DFT results

Crystal  Space group  Case  Method  Remark  Result  measured
tetragonal W2MnRu3  P4/mmm  -  DFT (PBEsol)  not the ground state  average volume per atom 13.7 Å³ per atom  -
rhombohedral PtV2Ge4  R-3m  -  HSE06 hybrid DFT  doubtful  average volume per atom 17.5 Å³ per atom  -
AlB2-type titanium diboride  -  -  r2SCAN meta-GGA  -  DOS within ~0.2 eV of E_F 0.130 states/eV per atom  -
cubic CaMgYTaO6  F-43m  -  HSE06 hybrid DFT  -  calculated E_g (direct) 4.752 eV; hole conductivity effective mass (directional harmonic mean) 1.062 m_e  -
orthorhombic Co2NiAgAl4  Pmm2  on the lattice of Co2NiCuAl4  HISS  -  DOS within ~0.2 eV of E_F 0.147 states/eV per atom  -
orthorhombic PuAl2  Cmmm  -  PET-OMat-S (machine-learned potential)  doubtful: it relaxed to a cell whose proportions differ from the given one's by over 8%  E_form -0.36 eV atom⁻¹  PuAl2 (Fd-3m): formation enthalpy -141.9 kJ/mol
trigonal ordered PbHgSe1.5Te0.5  P3m1  -  PET-OMat-S (machine-learned potential)  -  Hill shear modulus 13.39 GPa; isotropic Young's modulus in the Voigt–Reuss–Hill (VRH) scheme 35.70 GPa; isotropic Poisson ratio (VRH) 0.333; aggregate compressional wave velocity V_P 2.662 km s⁻¹; speed of sound (shear waves, polycrystal) 1.331 km s⁻¹; Debye temperature from elastic wave velocities 139.4 K  -
CsReF6  R-3m  -  r2SCAN meta-GGA  -  lattice parameter a 8.015 Å; cell length c 7.960 Å; density ρ 4.873 g/cc; mean nearest-neighbour distance 2.052 Å  -
rhombohedral ordered InAs0.2Sb0.8  R3m  -  PET-MAD-S 1.6 (machine-learned potential)  -  Hill shear modulus 21.78 GPa; isotropic Young's modulus in the Voigt–Reuss–Hill (VRH) scheme 56.38 GPa; c11 79.00 GPa; c12 30.31 GPa; c13 26.79 GPa; c33 85.15 GPa  -
monoclinic Sn4PtS10  C2/m  -  evGW@r2SCAN  -  calculated E_g (direct) 2.670 eV  -
tetragonal In4N2AsSb  P-4m2  +0.5% uniaxial strain along [100]  PET-OMat-S (machine-learned potential)  -  average volume per atom 23.5 Å³ per atom  -
monoclinic MnIn2S2Se2  C2  spins up-up-down  HSE06 hybrid DFT  -  total magnetic moment per atom 0.24 Bohr magnetons per atom  -